- Co₄N (Pm3̄m), +2% [111] uniaxial strain: PET-OMat-S (machine-learned potential) lowest optical phonon at the zone centre (negative if imaginary) 100.5 cm⁻¹
- ordered CrTe₁.₂₅Se₀.₇₅ (R3): SevenNet-0 (machine-learned potential) shear modulus (Hill average) 32.59 GPa, Young's modulus (Hill average) 78.99 GPa, highest zone-centre vibration of the computed cell 199.2 cm⁻¹, energy of mixing from CrSe2 and CrTe2 in the Pa-3 structure 10.89 meV/atom, Poisson's ratio (Hill average) 0.212, longitudinal speed of sound in a polycrystal 3.635 km/s